Computed values

## Si3H8_ad → SiH3SiH2_ad + SiH3_ad on Cl-precovered NbSi2(10-12) (Si-term., 9.1 Cl_ad/nm²), 1.53 nm² cell
harmonic transition-state theory on RPBE//rev-vdW-DF2 results
remark: the surface itself rearranges; an adsorbed state may be short-lived; it may split as it lands; the layer has a lower arrangement that the search missed; the layer rearranges into a higher form than its reference, and a lower one may exist; the search may have missed a lower arrangement of the layer; may include a further rebuilding of the surface; getting through the layer probably has a higher barrier; only an estimate, as no saddle converged; the reactant is unbound in this method, so this means little
log10 of the rate constant of the forward reaction in s⁻¹ at 200 °C: -16.3
log10 of the rate constant of the forward reaction in s⁻¹ at 300 °C: -11.8
log10 of the rate constant of the forward reaction in s⁻¹ at 400 °C: -8.6